Computed values

r2SCAN+rVV10 run on Al/P co-doped orthorhombic Pbcn HfO₂ with 3.12% Al and 3.12% P on the cation sites, stress-free, one quasi-random Hf30AlPO64 cell (remark: not checked against measurements) finished: minimum pseudocubic lattice parameter = 4.876 angstrom, intermediate pseudo-cubic cell parameter = 5.146 angstrom, longest edge of the pseudocubic cell = 5.638 angstrom
r2SCAN run on Ge/Ce-codoped ZrO₂ in the antipolar Pbca phase, 6.25 cation% Ge and 6.25 cation% Ce, stress-free, one quasi-random Zr28Ge2Ce2O64 cell (remark: not checked against measurements) finished: minimum pseudocubic lattice parameter = 5.063 angstrom, intermediate pseudo-cubic cell parameter = 5.107 angstrom, longest edge of the pseudocubic cell = 5.260 angstrom
r2SCAN run on antipolar orthorhombic (Pbca) HfO2 with N on 1.56% of the anion sites and H on 1.56% of the anion sites, stress-free, Hf32O62NH cell (remark: not checked against measurements) finished: minimum pseudocubic lattice parameter = 5.006 angstrom, intermediate pseudo-cubic cell parameter = 5.070 angstrom, longest edge of the pseudocubic cell = 5.227 angstrom
r2SCAN run on orthorhombic antipolar ZrO₂ (space group No. 61, Pbca) containing gadolinium on 12.5% of its cation sites and charge-balancing oxygen vacancies on 3.12% of its O sites, clamped to the polar phase's (001) plane at +2% biaxial strain, in its own lowest orientation, one quasi-random Zr28Gd4O62 cell (remark: not checked against measurements) finished: minimum pseudocubic lattice parameter = 5.033 angstrom, intermediate pseudo-cubic cell parameter = 5.224 angstrom, longest edge of the pseudocubic cell = 5.415 angstrom
PBEsol run on antipolar orthorhombic (Pbca) ZrO2 with Ca on 3.12% of the cation sites and Nb on 6.25% of the cation sites, stress-free, one quasi-random Zr29Nb2CaO64 cell (remark: not checked against measurements) finished: minimum pseudocubic lattice parameter = 5.018 angstrom, intermediate pseudo-cubic cell parameter = 5.072 angstrom, longest edge of the pseudocubic cell = 5.246 angstrom
r2SCAN run on monoclinic (P21/c) HfO2 with Sc on 3.12% of the cation sites and V on 3.12% of the cation sites, stress-free, one quasi-random Hf30ScVO64 cell (remark: not checked against measurements) finished: minimum pseudocubic lattice parameter = 5.107 angstrom, intermediate pseudo-cubic cell parameter = 5.159 angstrom, longest edge of the pseudocubic cell = 5.307 angstrom
r2SCAN run on polar Pca2₁ ZrO₂ containing Lu on 6.25% of cation sites together with compensating O-site vacancies on 1.56% of O sites, clamped to the polar phase's (001) plane at 0% biaxial strain, in its own lowest orientation, one quasi-random Zr30Lu2O63 cell (remark: not checked against measurements) finished: minimum pseudocubic lattice parameter = 5.082 angstrom, intermediate pseudo-cubic cell parameter = 5.120 angstrom, longest edge of the pseudocubic cell = 5.289 angstrom
LDA run on orthorhombic antipolar ZrO₂ (space group No. 61, Pbca) containing lanthanum on 12.5% of its cation sites and charge-balancing oxygen vacancies on 3.12% of its O sites, clamped to the polar phase's (111) plane at +2% biaxial strain, in its own lowest orientation, one quasi-random Zr28La4O62 cell (remark: not checked against measurements) finished: minimum pseudocubic lattice parameter = 5.132 angstrom, intermediate pseudo-cubic cell parameter = 5.157 angstrom, longest edge of the pseudocubic cell = 5.239 angstrom
LDA run on monoclinic (P21/c) Hf0.5Zr0.5O2 with Pr on 18.8% of the cation sites and compensating vacancies on 4.69% of the O sites, stress-free, one quasi-random Hf13Zr13Pr6O61 cell (remark: not checked against measurements; the monoclinic phase is strongly distorted) finished: minimum pseudocubic lattice parameter = 5.174 angstrom, intermediate pseudo-cubic cell parameter = 5.210 angstrom, longest edge of the pseudocubic cell = 5.307 angstrom
r2SCAN+rVV10 run on orthorhombic antipolar ZrO₂ (space group No. 61, Pbca) containing gallium on 6.25% of its cation sites and charge-balancing oxygen vacancies on 1.56% of its O sites, clamped to the polar phase's (111) plane at +2% biaxial strain, in its own lowest orientation, one quasi-random Zr30Ga2O63 cell (remark: not checked against measurements) finished: minimum pseudocubic lattice parameter = 5.070 angstrom, intermediate pseudo-cubic cell parameter = 5.121 angstrom, longest edge of the pseudocubic cell = 5.279 angstrom
r2SCAN run on antipolar o-HfO₂ (Pbca) containing 6.25% Y and 6.25% Gd on a cation basis plus compensating V_O on 3.12% of the O sublattice, stress-free, one quasi-random Hf28Y2Gd2O62 cell (remark: not checked against measurements) finished: minimum pseudocubic lattice parameter = 5.070 angstrom, intermediate pseudo-cubic cell parameter = 5.127 angstrom, longest edge of the pseudocubic cell = 5.234 angstrom
PBEsol run on monoclinic (P21/c) Hf0.5Zr0.5O2 with Ti on 12.5% of the cation sites, clamped to the polar phase's (111) plane at -2% biaxial strain, in its own lowest orientation, one quasi-random Hf14Zr14Ti4O64 cell (remark: not checked against measurements; the monoclinic phase is strongly distorted) finished: minimum pseudocubic lattice parameter = 5.012 angstrom, intermediate pseudo-cubic cell parameter = 5.114 angstrom, longest edge of the pseudocubic cell = 5.327 angstrom